DFT results

At the r2SCAN level, the wolframite-type scandium niobate (010) surface (d_slab = 11.3 Å) shows an electron affinity of 3.25 eV. According to r2SCAN+rVV10, a freestanding sheet of monoclinic ThSe₂Cl₂ [C2/m, monoclinic] (thickness of 3 layers) has an electron affinity of 4.47 eV. According to r2SCAN+rVV10, the (11-20) surface of RbFeO6I [P312] (5.0 Å film) has an electron affinity of 5.60 eV. According to HSE06, the (100) surface of Cs2VF4 [I4/mmm] (4.2 Å film) (remark: not the ground state) has an electron affinity of 0.74 eV. According to HSE06+D3, a freestanding sheet of trigonal bismuth selenobromide (BiSeBr) [P3m1, trigonal] (thickness of 2 layers) (remark: doubtful) has an electron affinity of 4.43 eV. At the HSE06 level, the (100) surface of InGaAl2P4 [I-42m] (11.1 Å film) shows an electron affinity of 3.94 eV. According to HSE06, the rhombohedral MgTiN₂ (112̄0) surface [R3̄m, rhombohedral] (d_slab = 13.5 Å) has an electron affinity of 2.90 eV. According to HISS, the (001) surface of TiSe2 [Fd-3m] (12.6 Å film) has an electron affinity of 5.48 eV. At the HISS level, the rhombohedral RbScTe₂ (112̄0) surface [R3̄m, rhombohedral] (d_slab = 6.4 Å) shows an electron affinity of 2.67 eV. According to HSEsol, the monoclinic ordered SrS₀.₈Se₀.₂ (100) surface [C2/m, monoclinic] (d_slab = 12.3 Å) has an electron affinity of 2.34 eV. According to r2SCAN, the orthorhombic Cd₂ZnSe₃ (010) surface [Imm2, orthorhombic] (d_slab = 6.3 Å) has an electron affinity of 3.79 eV. According to HSE06, the trigonal TlCdCrCl₆ (112̄0) surface [P312, trigonal] (d_slab = 9.7 Å) has an electron affinity of 5.00 eV. At the r2SCAN+D3(BJ) level, the orthorhombic LaTaN₂O (010) surface [Pmc2₁, orthorhombic] (d_slab = 11.3 Å) shows an electron affinity of 3.39 eV. According to HSE06, the rhombohedral ordered In₀.₂₅Al₀.₇₅N (112̄0) surface [R3m, rhombohedral] (d_slab = 8.0 Å) has an electron affinity of 3.44 eV. According to HSE06, the rhombohedral CaHgBr₂ (112̄0) surface [R3̄m, rhombohedral] (d_slab = 18.7 Å) (remark: doubtful: the result may owe much to the strain of another method's geometry) has an electron affinity of 2.34 eV. At the WC level, the (001) surface of TlCO2H [Pnna] (5.8 Å film) shows an electron affinity of 3.43 eV. At the r2SCAN level, a sheet of CoSb2O3Br2 [P-1] (1 layer) (remark: not the ground state) shows an electron affinity of 3.91 eV. At the vdW-DF2 level, the (100) surface of SrAu2SnS4 [I222] (6.5 Å film) shows an electron affinity of 4.10 eV. According to HSE06, a (11-20) film of Gd2O3 (about 7 Å thick, with La for the outermost Gd) has an electron affinity of 0.95 eV. At the HISS+SOC level, the tetragonal Cs₅HBr₄ (001) surface [I4/mmm, tetragonal] (d_slab = 17.6 Å) shows an electron affinity of 0.85 eV. At the PBEsol level, the rhombohedral Ca₂AuO₂Br (112̄0) surface [R3̄m, rhombohedral] (d_slab = 5.7 Å) shows an electron affinity of 2.03 eV. At the HISS level, the tetragonal ZnIn₂GeN₄ (100) surface [I4̄2m, tetragonal] (d_slab = 9.5 Å) shows an electron affinity of 5.96 eV. At the r2SCAN+rVV10 level, the tetragonal YBiV₂O₈ (100) surface [I4̄m2, tetragonal] (d_slab = 3.6 Å) shows an electron affinity of 3.74 eV. According to HISS, a (100)-oriented film of BaZnTiSe₄ (thickness ≈ 12 Å, indices referred to the ordered cell) has an electron affinity of 3.69 eV.